DFT results

Compound, Space group, System, Functional, Remark, Local p-channel spin population (PAW-sphere projection) [electrons]
monoclinic zirconia, -, "O vacancy next to Nb substituting for Zr, charge -1, spin 1, on the O site with 4 Zr at a mean 2.21 Å, about C1 symmetry, nucleus: O with 2 Zr at 2.01 to 2.09 Å and 1 Nb at 2.14 Å, 2.14 Å from the atom with the most spin", DFT-HSE06, -, 0.011
monoclinic HfO2, P21/c, "Sc on Hf's site next to a vacancy of O, charge +2, spin 1/2, on the O site with 3 Hf at a mean 2.08 Å, about C1 symmetry, nucleus: O with 3 Hf at 2.04 to 2.19 Å, 2.56 Å from the atom with the most spin", DFT-HSE06, -, 0.088
wurtzite GaN, P63mc, "Ca on Ga's site next to P on N's site, charge 0, spin 1/2, about C3v symmetry, nucleus: N with 4 Ga at 1.95 to 1.97 Å, 3.13 Å from the atom with the most spin, mean of 3 alike", DFT-HSE06, -, 0.043
theta-Al2O3, C2/m, "Ga on Al's site next to Hf on Al's site, charge 0, spin 1/2, on the Al site with 4 O at a mean 1.77 Å and the Al site with 6 O at a mean 1.93 Å, about C1 symmetry, nucleus: O with 1 Al at 1.79 Å, 1 Ga at 1.87 Å and 1 Hf at 2.02 Å, 2.02 Å from the atom with the most spin", DFT-HSE06, this charge is never the stable one, 0.061
aluminum nitride, -, "Sc substituting for Al next to B substituting for Al, charge -1, spin 1/2, about C1 symmetry, nucleus: N with 1 B at 1.55 Å, 2 Al at 1.91 to 1.93 Å and 1 Sc at 2.11 Å, 2.11 Å from the atom with the most spin", DFT-HSE06, -, 0.013
β-silicon nitride, -, "Nb substituting for Si, charge -1, spin 1, about Cs symmetry, nucleus: N with 2 Si at 1.66 to 1.67 Å and 1 Nb at 2.02 Å, 2.02 Å from the atom with the most spin, mean of 2 alike", DFT-HSE06, -, 0.016